{"formula": "Nb", "sg": "Im-3m", "case": "dissolved Na", "xc": "DFT (r2SCAN)", "remark": "this method missed its lab check on differences between solutes", "activation energy for vacancy-mediated diffusion at equilibrium, referenced to the most stable site [eV]": 2.95}
{"formula": "Cu", "sg": "Fm-3m", "case": "dissolved Y", "xc": "PBEsol on r2SCAN geometries", "remark": "the same calculation in r2SCAN missed its lab check on differences between solutes", "activation energy for vacancy-mediated diffusion at equilibrium, referenced to the most stable site [eV]": 1.40}
{"formula": "Os", "sg": "No. 194", "case": "dissolved V", "xc": "DFT (r2SCAN)", "remark": "this method missed its lab check on differences between solutes", "activation energy for vacancy-mediated diffusion at equilibrium, referenced to the most stable site [eV]": 6.40}
{"formula": "Re", "sg": "No. 194", "case": "dissolved Au", "xc": "DFT (r2SCAN)", "remark": "this method missed its lab check on differences between solutes", "activation energy for vacancy-mediated diffusion at equilibrium, referenced to the most stable site [eV]": 4.91}
{"formula": "W", "sg": "No. 223", "case": "dissolved Rh", "xc": "optB86b-vdW on r2SCAN geometries", "remark": "the same calculation in r2SCAN missed its lab check on differences between solutes", "activation energy for vacancy-mediated diffusion at equilibrium, referenced to the most stable site [eV]": 6.48}
{"formula": "Al", "sg": "Fm-3m", "case": "dissolved Sb", "xc": "PBEsol on r2SCAN geometries", "remark": "the same calculation in r2SCAN missed its lab check on differences between solutes", "activation energy for vacancy-mediated diffusion at equilibrium, referenced to the most stable site [eV]": 1.03}
{"formula": "Ta", "sg": "No. 229", "case": "dissolved Y", "xc": "optB86b-vdW on r2SCAN geometries", "remark": "the same calculation in r2SCAN missed its lab check on differences between solutes; may not be converged with the cell's size; this route is in doubt", "activation energy for vacancy-mediated diffusion at equilibrium, referenced to the most stable site [eV]": 3.15}
{"formula": "Hf", "sg": "No. 194", "case": "dissolved Pd", "xc": "optB86b-vdW on r2SCAN geometries", "remark": "the same calculation in r2SCAN missed its lab check on differences between solutes", "activation energy for vacancy-mediated diffusion at equilibrium, referenced to the most stable site [eV]": 2.99}
{"formula": "Ag", "sg": "No. 225", "case": "dissolved Ni", "xc": "PBEsol on r2SCAN geometries", "remark": "the same calculation in r2SCAN missed its lab check on differences between solutes", "activation energy for vacancy-mediated diffusion at equilibrium, referenced to the most stable site [eV]": 2.00}